First-principles data

Calculations on Sn2Ge3Si3 (P3m1) with LDA+SOC (remark: doubtful: it includes the strain energy of another functional's geometry) yield an E_form of 0.10 eV per atom.
Calculations on RuPdCo2Ge4 (Pm) with RPBE (remark: doubtful: it includes the strain energy of another functional's geometry) yield an E_form of -0.14 eV per atom.